DFT results

crystal; symmetry; case; theory; remark; result
AuInO₂; No. 166; -; r2SCANh; -; total magnetic moment per atom 0.00 Bohr magnetons per atom
Si4TeSe7; P2; -; r2SCAN; -; "crystallographic density D_x 3.98 g/cm^3; energy above the convex hull of competing phases 23 meV/atom; atomisation energy per atom 3.67 eV per atom"
Np₂P₂H(0 1 0) slab; No. 72; -; r2SCAN; on (010), N next to Np, H to P; r²SCAN co-adsorption energy of adjacent NH₃ fragments 0.25 eV
Sr3RhPt2Sn3; P-62m; (11-21) surface; r2SCAN; -; surface formation energy 0.78 J m⁻²
Zr₂Sb₂N; No. 164; -; r2SCAN; -; incompressibility 44 GPa
BaO₃; No. 113; -; r2SCAN+rVV10; -; "shear modulus μ 40 GPa; Young's modulus of elasticity 101 GPa"
Li₂BaBi₄O₁₂; No. 12; -; HSE06; -; calculated band gap 2.67 eV
KInGe4Se6S4; C2221; -; HSE06; -; calculated band gap 2.74 eV
SiBAsO₆; No. 1; -; r2SCAN+rVV10; -; formation energy per atom -2.20 eV per atom
Ti2AuO; P63/mmc; -; r2SCAN; -; formation energy per atom -1.48 eV per atom
Ga₉Sb₂IO₂₀F₄(0 1 0) slab; No. 12; -; band alignment in G0W0 (on r2SCAN's bands); -; "G₀W₀ ionisation potential (IP) 9.71 eV; electron affinity χ of the lowest-energy surface from G_0W_0 6.60 eV"
Mg₈Cd₈Zn₁₅SnTe₃₂; No. 81; -; HSEsol; -; "calculated E_g^SOC 1.19 eV; crystallographic density D_x 5.24 g/cm^3; energy above the convex hull of competing phases 32 meV/atom"